Simulation summary

(001) orthorhombic HfTi<sub>2</sub>Sb surface (space group Cmcm, #63), 3.9 Å film / HSE06 / workfunction 4.01 eV
monoclinic Ge<sub>6</sub>Sn<sub>3</sub>SiC<sub>6</sub> (space group Pm, #6) / r²SCAN / alloy formation enthalpy from the Fmm2 parent compounds Ge<sub>3</sub>Si<sub>2</sub>C<sub>3</sub> and Ge<sub>3</sub>Sn<sub>2</sub>C<sub>3</sub> 10.10 meV/atom
(10-10) hexagonal Au<sub>5</sub>Ag surface (space group P-62m, #189), 8.6 Å film / r²SCAN / D(E) averaged from about 0.2 eV below to about 0.2 eV above E<sub>F</sub> 0.256 states/eV per atom
tetragonal Zr<sub>2</sub>Ni<sub>2</sub>Li (space group P4/mbm, #127) / LDA / D(E) averaged from about 0.4 eV below to about 0.4 eV above E<sub>F</sub> 0.804 states/eV per atom